{"formula": "LiHgI3", "sg": "Cmc21", "xc": "r²SCAN+rVV10", "Hg 5d electron count per atom (filled states)": 10, "occupied Hg 5d band center relative to the valence band maximum [eV]": -6.13, "I 5p electron count per atom (filled states)": 5.5, "occupied I 5p band center relative to the valence band maximum [eV]": -1.44}
{"formula": "Co3Ni4Rh", "sg": "C2/m", "xc": "r2SCAN meta-GGA", "magnetization M [Bohr magnetons per atom]": 1.18}